YPtSi (yttrium platinum silicide) (Pnma) by r2SCAN+rVV10 => net moment 0.00 μB per atom
UB (uranium boride) (Cmcm) by r²SCAN => net moment 0.89 μB per atom
intermetallic DyAuGa (Pnma) by PBE (remark: 4f moments left out) => net moment 0.00 μB per atom
RhSCl (P3̄m1) by r2SCAN+D4 => net moment 0.00 μB per atom